{"formula": "Mg2Pd", "sg": "I4/mcm", "xc": "mBEEF", "calculated energy band gap [eV]": 0.00}
{"formula": "MgLu2Ge2", "sg": "P4/mbm", "case": "(100) surface, 7.1-Å-thick slab", "xc": "DFT-PBEsol", "workfunction [eV]": 3.33}
{"formula": "LuScO2", "sg": "R-3m", "xc": "r²SCAN+rVV10", "volume [A^3/atom]": 15.7}
{"formula": "Nb2WB6", "sg": "R-3m", "xc": "DFT (LDA)", "mean density of states in a window of roughly ±0.4 eV centred on E_F [states/eV per atom]": 0.383}
{"formula": "Mo4AlGeC2", "sg": "P-6m2", "xc": "DFT-PBEsol", "mean density of states in a window of roughly ±0.4 eV centred on E_F [states/eV per atom]": 0.589}
{"formula": "Ga3SeS2", "case": "sheet", "xc": "DFT (LDA)", "remark": "doubtful", "ionization potential [eV]": 6.09}
{"formula": "monoclinic Rb2KYF6", "case": "neutral fluorine vacancy (site 2 of 3), 40-atom host supercell", "xc": "vdW-DF2", "net spin magnetisation per cell [μB]": 1, "maximum atom-resolved spin moment [μB]": 0.295}
{"formula": "Ti2Al3", "sg": "P4/m", "case": "(110) surface, 8.9-Å-thick slab", "xc": "DFT-r2SCAN", "workfunction [eV]": 3.76}
{"formula": "Zn2ZrGe2", "sg": "Cmcm", "case": "(001) surface, 7.6-Å-thick slab", "xc": "DFT-HSE06", "calculated energy band gap [eV]": 0.00}
{"formula": "SrIn2P2", "sg": "R-3m", "case": "(11-20) surface, 6.1-Å-thick slab", "xc": "SOGGA", "remark": "doubtful", "workfunction [eV]": 3.64}
{"formula": "Ga2BiSbO8", "sg": "Cmmm", "case": "(100) surface, 9.7-Å-thick slab", "xc": "PBEsol+D3(BJ)", "remark": "doubtful: it includes the strain energy of another functional's geometry", "surface energy per unit area [J/m^2]": 1.87}
{"formula": "Sn4Sb3Te", "sg": "Cmmm", "case": "selenium-for-tellurium substitution, 1 in every 4 substituted", "xc": "DFT-PBEsol", "mean density of states in a window of roughly ±0.4 eV centred on E_F [states/eV per atom]": 0.476}
{"formula": "PtAg3", "sg": "Pm-3m", "xc": "r²SCAN+rVV10", "mean density of states in a window of roughly ±0.4 eV centred on E_F [states/eV per atom]": 0.297}
{"formula": "Mn3Co", "case": "(0001) film, ~8 Å thick, outermost Co replaced by Ru", "xc": "v2-sregTM", "calculated energy band gap [eV]": 0.00}
{"formula": "BaS3 (barium trisulfide)", "sg": "Aea2", "case": "bismuth-for-sulfur substitution (5-fold site), 1 in every 24 substituted", "xc": "DFT-PBEsol", "calculated HOMO-LUMO gap [eV]": 0.000}
{"formula": "Zn3Si2GeP6", "sg": "C2", "xc": "DFT-PBEsol", "enthalpy of formation [eV/atom]": -0.25}
{"formula": "HfPdCuIn", "sg": "F-43m", "case": "(110) surface, 6.8-Å-thick slab", "xc": "DFT-r2SCAN", "mean density of states in a window of roughly ±0.2 eV centred on E_F [states/eV per atom]": 0.686}
{"formula": "CsZnCd3PAs2", "sg": "Fmmm", "xc": "DFT-r2SCAN", "enthalpy of formation [eV/atom]": -0.34}
{"formula": "D022 VPt3", "sg": "I4/mmm", "case": "iron-for-platinum substitution (site 2 of 2), 1 in every 24 substituted", "xc": "DFT-HSE06", "mean density of states in a window of roughly ±0.4 eV centred on E_F [states/eV per atom]": 0.466, "spin polarisation near the Fermi level [%]": -0.55, "net spin magnetisation per cell [μB]": 16.86, "maximum atom-resolved spin moment [μB]": 3.778}
{"formula": "Mg2LaAu4Zn", "sg": "R-3m", "xc": "DFT-PBEsol", "C33 [GPa]": 110.9, "C44 [GPa]": 17.57, "polycrystalline Poisson's ratio ν (Hill average)": 0.381, "polycrystalline longitudinal sound velocity [km s⁻¹]": 3.303, "transverse sound velocity v_t of the polycrystalline aggregate [km s⁻¹]": 1.451, "Debye characteristic temperature from elastic data [K]": 180.8}
{"formula": "MgAg2In", "sg": "Fm-3m", "case": "Au substituting for Ag, 1 in 16", "xc": "DFT (LDA)", "remark": "doubtful: it includes the strain energy of another functional's geometry", "energy of substitution [eV]": -0.50}
{"formula": "TiNb2TaCo4Si4", "sg": "Pmm2", "xc": "DFT-PBEsol", "calculated energy band gap [eV]": 0.00}
{"formula": "MgVO3", "sg": "Cmcm", "xc": "TM", "maximum atom-resolved spin moment [μB]": 0.986}
{"formula": "RbBS3", "sg": "P21/c", "case": "K substituting for Rb, 1 in 8", "xc": "DFT-HSE06", "calculated largest E_g near the Fermi energy [eV]": 3.483, "calculated HOMO-LUMO gap [eV]": 3.483}
{"formula": "Mg6In2Ga", "sg": "P-62m", "xc": "PET-OMat-S (machine-learned potential)", "enthalpy of formation [eV/atom]": -0.12}
{"formula": "Ta5W4Zn", "sg": "P4/mmm", "xc": "SevenNet-l3i5 (machine-learned potential)", "enthalpy of formation [eV/atom]": -0.12}
{"formula": "AuCrTe2", "sg": "R-3m", "case": "(11-20) surface, 5.9-Å-thick slab", "xc": "HSE12s", "remark": "doubtful: this k-mesh is coarse for a metal", "workfunction [eV]": 5.31}
{"formula": "RbIn4I5", "case": "(100) film, about 11 Å thick ({310} on the underlying cubic axes), with Tl for the outermost In", "xc": "HSEsol", "ionization potential [eV]": 4.86}
{"formula": "HfIrCuAl", "sg": "F-43m", "case": "(110) surface, 8.8-Å-thick slab", "xc": "vdW-DF-cx", "calculated energy band gap [eV]": 0.00}
{"formula": "MnPd5Bi", "sg": "P4/mmm", "case": "neutral manganese-on-bismuth antisite defect, 28-atom host supercell", "xc": "DFT-r2SCAN", "mean density of states in a window of roughly ±0.4 eV centred on E_F [states/eV per atom]": 0.517, "spin polarisation near the Fermi level [%]": 3.34, "net spin magnetisation per cell [μB]": 23.19, "maximum atom-resolved spin moment [μB]": 4.410}
{"formula": "ordered Ge0.8Si0.2", "sg": "Cm", "case": "neutral germanium vacancy (site 5 of 8), supercell size: 50 atoms, chemical potential limit: Ge-rich", "xc": "AM05", "remark": "doubtful: it includes the strain energy of another functional's geometry", "formation energy E_f [eV]": 2.66}
{"formula": "PtCuTe4", "sg": "P2/m", "case": "neutral copper vacancy, pure-element reservoirs, 48-atom supercell", "xc": "DFT-PBEsol", "formation energy E_f [eV]": 0.70}